First-principles data

DFT-PBEsol run on lutetium niobium chromium carbide (Lu7Nb8CrC16) (#2) finished: G = 168 GPa, E = 405 GPa
DFT-r2SCAN run on zirconium oxide (Zr2O) (#136), non-spin-polarized finished: atomic volume = 16.0 A^3/atom
DFT-r2SCAN run on V15P64S (#5) finished: atomic volume = 16.8 A^3/atom
DFT-r2SCAN run on barium aluminum silicide (BaAl2Si2) (#62), (001)-oriented surface (remark: on (001), N next to Al and Ba, H to Si) finished: E_ads(dissociated NH3, adjacent fragments, r2SCAN) = -1.32 eV